First-principles data

At the DFT-r2SCAN level, a Ga vacancy with added 3 H near the interface of Al2SiO5 on GaN(0001) (3.5 Å into the GaN from interface 1, the Ga face, (0001), of GaN against Al2SiO5) (remark: one site in one model; not checked against measurements) shows a binding energy (positive if bound) relative to 3 separate atoms of interstitial H 5.1 Å into the GaN (Fermi level at the CBM of GaN) of 10.03 eV.